Computed values

1. the reaction Mo(CH2CHCH2)Cp(CO)2* + O* → Mo(CH2CCH2)Cp(CO)2* + OH* on Mo(321): harmonic transition-state theory on RPBE//rev-vdW-DF2 (remark: an adsorbate's ring lies on the surface, and has nearly left its metal; the barrier may be far too high, as the path may not begin at the reactant's lowest pose; only an estimate, as no saddle converged) log10 k_fwd (s⁻¹ per site, unit coverages) at 200 °C -1.3, log10 k_fwd (s⁻¹ per site, unit coverages) at 300 °C 1.4, log10 k_fwd (s⁻¹ per site, unit coverages) at 400 °C 3.3
2. reaction C6H6* → cyclo[CCHCHCHCHCH]* + H* on Si/Ti-terminated C54-TiSi2(131) (axes a < b < c): harmonic transition-state theory on r2SCAN+rVV10//rev-vdW-DF2 (remark: the same calculation in rev-vdW-DF2 missed its lab check on barriers) log10 k_f(200 °C) in s⁻¹ -0.9, log10 k_f(300 °C) in s⁻¹ 1.5, log10 k_f(400 °C) in s⁻¹ 3.2, log10 of the backward rate constant in site⁻¹ s⁻¹ at 300 °C and unit coverages 1.9, log10 of the fraction of gas-phase collisions with the surface that lead to reaction at 300 °C -3.0
3. the reaction OCHCH2CO* + O* → OCCH2CO* + OH* on Ir(100): harmonic transition-state theory on rev-vdW-DF2 (remark: this method missed its lab check on barriers) log10 k_fwd (s⁻¹ per site, unit coverages) at 200 °C 7.6, log10 k_fwd (s⁻¹ per site, unit coverages) at 300 °C 8.5, log10 k_fwd (s⁻¹ per site, unit coverages) at 400 °C 9.1, log10 of the backward rate constant in site⁻¹ s⁻¹ at 300 °C and unit coverages 3.5
4. reaction Hf(NH2)Cp2* + H* → Hf(NH2)(Cp)* + CpH* on Hf/N-terminated HfN(100): harmonic transition-state theory on r2SCAN+rVV10//rev-vdW-DF2 (remark: the same calculation in rev-vdW-DF2 missed its lab check on barriers; the saddle is only one stage's, and another may be higher; a lower path, on which other bonds change too, may exist; the barrier may be far too high, as the path may not begin at the reactant's lowest pose; DFT didn't follow the whole path) log10 k_fwd (s⁻¹ per site, unit coverages) at 200 °C -12.8, log10 k_fwd (s⁻¹ per site, unit coverages) at 300 °C -8.4, log10 k_fwd (s⁻¹ per site, unit coverages) at 400 °C -5.3, log10 of the backward rate constant in site⁻¹ s⁻¹ at 300 °C and unit coverages -5.2
5. surface reaction AlCl3(ads) → AlCl2(ads) + Cl(ads) on Al/Sc-terminated Al3Sc(111) initially covered with N(CH3)2 at 4.3 per nm², A = 1.16 nm²: harmonic transition-state theory on optB88-vdW//rev-vdW-DF2 (remark: the same calculation in rev-vdW-DF2 missed its lab check on clean surfaces' barriers; the layer rearranges into a higher form than its reference, and a lower one may exist; the saddle has no imaginary mode on a rigid slab; the surface itself rearranges; may be too fast, as any rise to the separated fragments isn't counted) log10 k_f(200 °C) in s⁻¹ 8.2, log10 k_f(300 °C) in s⁻¹ 8.8, log10 k_f(400 °C) in s⁻¹ 9.2
6. NiHCl(ads) → NiCl(ads) + H(ads) on Al-terminated Ni2Al3(10-11): harmonic transition-state theory on RPBE//rev-vdW-DF2 log10 k_f(200 °C) in s⁻¹ 10.2, log10 k_f(300 °C) in s⁻¹ 10.8, log10 k_f(400 °C) in s⁻¹ 11.2, log10 of the backward rate constant in site⁻¹ s⁻¹ at 300 °C and unit coverages 9.4
7. reaction Rh(CH2CHCHCH2)(Cp)* + O* → Rh(CH2CHCCH2)(Cp)* + OH* on Rh(111): harmonic transition-state theory on optB88-vdW//rev-vdW-DF2 (remark: the same calculation in rev-vdW-DF2 missed its lab check on barriers; an adsorbate's ring lies on the surface, and has nearly left its metal) log10 k_fwd (s⁻¹ per site, unit coverages) at 200 °C -2.7, log10 k_fwd (s⁻¹ per site, unit coverages) at 300 °C -0.1, log10 k_fwd (s⁻¹ per site, unit coverages) at 400 °C 1.8
8. surface reaction Ru(acac)3(ads) → Ru(acac)2(ads) + acac(ads) on Ru(0001) at an initial Al coverage of 13.2 nm⁻², 1.59 nm² cell, acac: acetylacetonate: harmonic transition-state theory on r2SCAN+rVV10//rev-vdW-DF2 (remark: the same calculation in rev-vdW-DF2 missed its lab check on clean surfaces' barriers; the surface itself rearranges; the search may have missed a lower arrangement of the layer; DFT didn't follow the whole path; may be too fast, as any rise to the separated fragments isn't counted) log10 k_f(200 °C) in s⁻¹ 8.9, log10 k_f(300 °C) in s⁻¹ 9.7, log10 k_f(400 °C) in s⁻¹ 10.3, log10 of the fraction of gas-phase collisions with the surface that lead to reaction at 300 °C 0.0
9. reaction CH3NC(CH2)NCH2* → CH3NC(CH2)N* + CH2* on Al/Cu-terminated θ-CuAl2(101): harmonic transition-state theory on optB88-vdW//rev-vdW-DF2 (remark: the same calculation in rev-vdW-DF2 missed its lab check on barriers) log10 k_f(200 °C) in s⁻¹ 0.9, log10 k_f(300 °C) in s⁻¹ 3.2, log10 k_f(400 °C) in s⁻¹ 4.7
10. the reaction CH3CHCHC* → CH2CHCHC* + H* on Co(0001): harmonic transition-state theory on RPBE//rev-vdW-DF2 log10 k_f(200 °C) in s⁻¹ 7.3, log10 k_f(300 °C) in s⁻¹ 8.2, log10 k_f(400 °C) in s⁻¹ 8.9, log10 of the backward rate constant in site⁻¹ s⁻¹ at 300 °C and unit coverages 7.3
11. elementary step SiH2N(C(CH3)(NCH3))(CH3)* → H* + SiHN(C(CH3)(NCH3))(CH3)* on Ni/Si-terminated NiSi(010), axis setting b < a < c: harmonic transition-state theory on r2SCAN+rVV10//rev-vdW-DF2 (remark: the same calculation in rev-vdW-DF2 missed its lab check on barriers; the surface itself rearranges; the saddle is mainly another motion than the bond's breaking) log10 k_f(200 °C) in s⁻¹ 12.2, log10 k_f(300 °C) in s⁻¹ 12.4, log10 k_f(400 °C) in s⁻¹ 12.5, log10 of the backward rate constant in site⁻¹ s⁻¹ at 300 °C and unit coverages 9.0
12. the reaction Rh(CH2CHCH2)(CO)2* → Rh(CH2CCH2)(CO)2* + H* on Si-terminated MnP-type RhSi(011) (axes b < a < c) precovered with 20.2 Rh per nm², 1.58 nm² cell: harmonic transition-state theory on RPBE//rev-vdW-DF2 (remark: an adsorbed state may be short-lived; it may split as it lands; the surface itself rearranges; may be too fast, as any rise to the separated fragments isn't counted) log10 k_f(200 °C) in s⁻¹ 5.9, log10 k_f(300 °C) in s⁻¹ 7.3, log10 k_f(400 °C) in s⁻¹ 8.3
13. reaction AlH(CH3)2* → Al(CH3)2* + H* on Al-terminated RuAl(100) precovered with 1.9 tmm per nm², 1.07 nm² cell, tmm: trimethylenemethane: harmonic transition-state theory on optB88-vdW//rev-vdW-DF2 (remark: the same calculation in rev-vdW-DF2 missed its lab check on clean surfaces' barriers) log10 k_f(200 °C) in s⁻¹ -1.9, log10 k_f(300 °C) in s⁻¹ 0.9, log10 k_f(400 °C) in s⁻¹ 2.8, log10 of the backward rate constant in site⁻¹ s⁻¹ at 300 °C and unit coverages 7.0, log10 of the probability of reaction per impinging gas molecule at 300 °C, provided the layer does not block it -1.0
14. reaction AlH3(N(CH3)3)* → AlH2(N(CH3)3)* + H* on Al-terminated γ-TiAl(110) precovered with 8.8 CH3 per nm², A = 1.37 nm²: harmonic transition-state theory on optB88-vdW//rev-vdW-DF2 (remark: the same calculation in rev-vdW-DF2 missed its lab check on clean surfaces' barriers; the surface itself rearranges; the layer rearranges into a lower form than its reference; it may split as it lands; counts from the reactant's rearranged layer; the search may have missed a lower arrangement of the layer; may include a further rebuilding of the surface; the layer is metastable; may be too fast, as any rise to the separated fragments isn't counted) log10 k_f(200 °C) in s⁻¹ 4.9, log10 k_f(300 °C) in s⁻¹ 6.3, log10 k_f(400 °C) in s⁻¹ 7.4
15. cleavage of IrCl(CO)3* into Ir(CO)3* and Cl* on IrAl(110) with Al/Ir termination and 5.9 preadsorbed Cl per nm², A = 1.02 nm²: harmonic transition-state theory on RPBE//rev-vdW-DF2 (remark: the layer rearranges into a higher form than its reference, and a lower one may exist; an adsorbed state may be short-lived; the barrier may be far too high, as the top wasn't joined to the reactant; no saddle, as the path falls straight to the products; may be too fast, as any rise to the separated fragments isn't counted; the reactant is unbound in this method, so this means little) log10 k_f(200 °C) in s⁻¹ 8.3, log10 k_f(300 °C) in s⁻¹ 9.2, log10 k_f(400 °C) in s⁻¹ 9.8
16. splitting of surface-bound Ta(CH3O)5(NH) into surface-bound Ta(CH3O)4(NH) and CH3O on the nitrogen-terminated (10-11) face of the epsilon phase of TaN: harmonic transition-state theory on r2SCAN+rVV10//rev-vdW-DF2 (remark: the same calculation in rev-vdW-DF2 missed its lab check on barriers) log10 k_f(200 °C) in s⁻¹ 11.6, log10 k_f(300 °C) in s⁻¹ 11.8, log10 k_f(400 °C) in s⁻¹ 11.9, log10 of the backward rate constant in site⁻¹ s⁻¹ at 300 °C and unit coverages -0.5